Calculated properties

According to HSE06+D3, ZnS2C2O6F6 [R-3] has a volume per atom of 13.0 A^3/atom.
According to BEEF-vdW, Sc7Sn2Te2 [Imm2] has a N(E) within ~0.4 eV of E_F of 1.151 states/eV per atom.
According to GGA-PBEsol, the Bi2AuPd3Sb6(0001) surface [R-3, no. 148] (11.1 Å thick film) has a N(E) within ~0.2 eV of E_F of 0.479 states/eV per atom.
At the SevenNet-0 (machine-learned potential) level, Al3FeMn2 [P4/mmm, no. 123] shows a c44 of 104.8 GPa, a Hill-averaged Poisson ratio of 0.314, a longitudinal sound speed in the polycrystalline material of 6.504 km s⁻¹, an aggregate shear-wave velocity V_S of 3.388 km s⁻¹ and a Debye temperature Θ_D from the average sound velocity of 489.0 K.
According to EAM (force field), the CuNiCo5(11-20) surface [R3m, no. 160] (6.1 Å thick film) has a surface energy per unit area of 2.16 J m-2.
According to HSE, neutral V_S (site 2 of 3) in Cd2Pb3S5 [C2/m, no. 12] (30-atom simulation cell, with respect to the elemental phases) (remark: doubtful: it includes the strain energy of another functional's geometry) has an E_form of 2.33 eV.
At the r²SCAN level, the ZrGe3(001) surface [Cmcm, no. 63] (7.6 Å thick film) shows an average nearest-neighbor distance of 2.560 Å, a slab thickness between the outermost nuclei of 5.839 Å and a shortest interatomic distance d_min of 2.466 Å.
According to optB88-vdW, the (010) surface of TaNb2Mo2Si10 [Fmmm] (8.0 Å film) (remark: doubtful: it includes the strain energy of another functional's geometry) has a surface energy per unit area of 1.94 J m-2.